According to DFT (LDA), a bilayer of MoSiGeN4 (N-Si-N-Mo-N-Ge-N from the bottom) on MoSi2N4 in AbBcBbA CbBaBbC stacking (stacking listed bottom to top, anions in uppercase, layers strained to a common in-plane lattice constant) (remark: not checked against measurements) has a relative energy with respect to AbBcBbA BaAcAaB stacking of 43.93 meV per unit cell, a spacing of the atomic planes bounding the van der Waals gap of 3.186 angstrom, an electrostatic potential step Δφ across the slab (vacuum above minus below) of -568.9 mV, an ω$_{shear}$ (rigid layers) of 6.3 cm-1 and a wavenumber of the rigid-layer breathing mode of 22.5 cm-1.